First-principles data

formula  symmetry  case  theory  remark  result
InGaTeS  R3m  Cm order with 100% unlike pairs  r2SCAN+D3(BJ)  -  energy per atom referenced to the Pm-ordered phase with 100% unlike pairs -21.16 meV atom⁻¹
Mg3Cd3Se5Te  P3m1  -  r2SCAN  -  hole effective mass (harmonic mean over directions) 0.371 m₀
CdSn2S3  Cmmm  -  HSE06  doubtful: it includes the strain energy of another functional's geometry  configurational energy (I4/mmm ordering taken as zero) 19.76 meV atom⁻¹
Ba2WO5  Pnma  -  HSE06  -  mean atomic volume 15.3 Å^3/atom